The reaction O-SiH3* + glycol → O-SiH2(OCH2CH2OH)* + H2 (co-reactant's ligand exchange; following O-H* + SiH3(NiPr2) → O-SiH3* + HNiPr2; the grafted Si is bonded to one O of the surface) on α-cristobalite SiO2(101) with 4.9 single silanols per nm² (1.63 nm² cell) was studied in r2SCAN+rVV10, where its TS bond length of the new Si-O bond equals 1.78 Å, its TS bond length of the new H-O bond equals 1.25 Å, its H···H distance at the TS (bond formation) equals 1.10 Å, its transition-state O-H bond length, shorter of the two bonds broken equals 1.14 Å, its transition-state O-H bond length, longer of the two bonds broken equals 1.15 Å and its TS bond length of the scissile Si-H bond equals 1.77 Å.